Neutral interstitial P in trigonal Y₃PS₂ (P3̄m1, No. 164) (24-atom cell, from the pure elements) was studied in DFT-LDA (remark: doubtful: it includes the strain energy of another functional's geometry), where its formation energy equals 1.9 eV.

Within r2SCAN+D3(BJ), a neutral La-on-Cu antisite (4-fold site) in LaCu7O12 (Im-3) (40-atom cell, from the pure elements) is found to have a formation energy of -5.5 eV.

A neutral Ge-on-Pd antisite (site 1 of 3) in Ca2ScPd4Ge3 (P-4m2) (30-atom cell, from the pure elements) was studied in PET-OMat-S (machine-learned potential), where its formation energy equals 1.0 eV.

Within r²SCAN, a neutral Zn-on-Pd antisite defect (next to 4 Cu, 6 Pd and 4 Zn) in tetragonal Pd₃CuZn₂ (P4/mmm, No. 123) (24-atom cell, from the pure elements) is found to have a formation energy of 0.8 eV.